Simulation summary

[HISS] O vacancy near the interface of nitrided SiO2 on 4H-SiC(11-20), site in the amorphous SiO2 film, 4.6 Å off interface 1, CN = 2 (Si) (remark: one site in one model; shallow levels aren't counted): q(EF = E_VBM), 4H-SiC = 2 e, stable charge state at the CBM of 4H-SiC = 0.00 e
[HISS] interstitial carbon near the 4H-SiC(0001)/Al2O3 interface, C-face (000-1) 4H-SiC/a-Al2O3 interface 2, 0.6 Å on the Al2O3 side, bonded to 1 C + 1 O in the +2 state and to 1 Al + 1 C + 1 O in the -4 state (remark: one site in one model; shallow levels aren't counted; includes a wider rearrangement of the stack): q(EF = E_VBM), 4H-SiC = 0.00 e, stable charge state at the CBM of 4H-SiC = -4 e